{"formula": "interstitial H near the interface of amorphous HfO2 on amorphous InGa3Zn2O8", "case": "1.4 Å into the amorphous InGa3Zn2O8 from interface 1, bonded to 1 O at charge +1, bonded to 1 In + 1 Zn at charge -1", "xc": "HSE06", "remark": "one site in one model; one charge is only metastable; the glass itself may hold the carrier; includes a wider rearrangement of the stack; this method missed its lab check", "(+1/-1) charge transition level above the VBM of amorphous InGa3Zn2O8 [eV]": 3.79, "EC − Et (+1/-1, a-InGa3Zn2O8) [eV]": -0.93, "(+1/-1) charge transition level above the VBM of amorphous HfO2 [eV]": 3.27, "EC − Et (+1/-1, a-HfO2) [eV]": 2.28}